Q³ α-cristobalite SiO2(101) surface (4.9 SiOH nm⁻²), band of the O-C stretch of CH3 bonded to O (2 modes per cell) at the reacting site after the step O-H* + Si(nPr)(OMe)3 → O-Si(nPr)(OMe)2* + MeOH, simulation cell of 1.6 nm² | PBEsol (remark: not checked against measurements; the product may have lower forms; rough, from few k-points) | infrared intensity per cell, sum of the two in-plane polarizations 450 km/mol